[RPBE//r2SCAN+rVV10] α-quartz SiO2(0001) with a silanol number of 9.7 OH/nm² (all geminal), etch step (*O)2SiF2 + ClF3(g) → (*O)SiF3 + *OClF2 (ClF3 breaking the Si-O back bond), cell area 1.44 nm² (remark: not checked against measurements): adsorption energy of the pre-reaction complex (negative if exothermic) = -0.12 eV, product energy relative to the separated reactants = 1.61 eV